Computed values

formula, symmetry, system, functional, remark, result, experimental value
ordered AlAs₀.₅Sb₀.₅, R3m, "under uniaxial strain of +2% in the [112̄0] direction, other dimensions fixed", r2SCAN meta-GGA, without LO-TO splitting, ω_max(Γ) 355 cm-1, -
SiHfCN, P4/mmm, -, MACE-MPA-0 (machine-learned potential), -, formation enthalpy -0.33 eV/atom, -
Au3Zn, Pm-3m, -, r2SCAN meta-GGA, -, formation enthalpy -0.12 eV/atom, -
La₄PdZnO₈, C2/m, -, GGA-PBEsol, doubtful: it includes the strain energy of another functional's geometry, formation enthalpy -2.67 eV/atom, -
TaNb₂P₃, Fdd2, "[010], [001] shear strain component = +3%", PBE0, "doubtful: the step to a band edge, which was taken from another method's bands, may not hold here", calculated Eg (direct) 0.784 eV, -
ScNbO₄, Cmmm, -, GGA-PBE, -, crystallographic density Dx 4.605 g/cc; mean nearest-neighbor separation 2.008 Å; unit-cell parameter a 6.708 Å; lattice parameter b 6.921 Å; length of lattice vector c 3.136 Å; mean distance d_avg of the 6 nearest atoms from the Sc site 2.120 Å, -
LiMnPO₄, P4̄2₁m, -, GGA-PBEsol, not the ground state, crystallographic density Dx 2.970 g/cc; mean nearest-neighbor separation 1.686 Å; unit-cell parameter a 4.936 Å; length of lattice vector c 7.198 Å, "LiMnPO4 (lithiophilite, olivine type, Pnma): density 3.44 g/cm³ (calculated from X-ray cell)"
Li₂SnTeO₆, R3, -, revTPSS, doubtful: it includes the strain energy of another functional's geometry, formation enthalpy -1.62 eV/atom, -
ordered WSe₀.₇₅Te₁.₂₅, P3m1, ε_biax = +1.6% in the (0001) plane, HSE06@PBE, -, calculated band gap Eg 0.98 eV, -
BaS₂, C2/c, -, MACE-MPA-0 (machine-learned potential), -, arithmetic mean of the Voigt and Reuss shear moduli 11.72 GPa; E_VRH 31.50 GPa; ν_VRH 0.344; vL (polycrystal) 3.680 km/s; transverse acoustic velocity vT in polycrystalline form 1.795 km/s; elastic-constant Debye temperature TD 191.8 K, -
GdB₃C₃, R3m, -, PET-OMat-S (machine-learned potential), -, formation enthalpy -0.12 eV/atom, -
Hf₃N₂O₃, Cmcm, uniaxial strain ε = +1.5% along [001], r2SCAN meta-GGA, -, mh* (harmonic average over directions) 0.968 m₀; E_strain 2.559 meV/atom; tension-positive uniaxial stress 4.094 GPa, -
Ru₃Co, Pmm2, lattice fixed to that of Ru₃Ir, vdW-DF2, -, mean density of states in a window of roughly ±0.2 eV centred on EF 1.357 states/eV per atom; spin polarization around the Fermi energy -0.15 %; largest single-site spin moment (m_max) 1.272 μB, -
Heusler AuCuZn2, Fm-3m, -2% uniaxial strain along [111], GGA-PBE, doubtful, E_strain 2.597 meV/atom; tension-positive uniaxial stress -3.147 GPa, -
LiCrRu2, Fm-3m, -, GGA-PBEsol, -, mean density of states in a window of roughly ±0.2 eV centred on EF 0.802 states/eV per atom; Fermi velocity averaged over the Fermi surface 3.517 10⁵ m/s; arithmetic mean of the Voigt and Reuss shear moduli 85.60 GPa; E_VRH 228.7 GPa; elastic stiffness constant C11 335.7 GPa; elastic stiffness constant C12 180.3 GPa, -
PrAlSn, I4₁md, -, GGA-PBE, -, formation enthalpy -0.54 eV/atom, -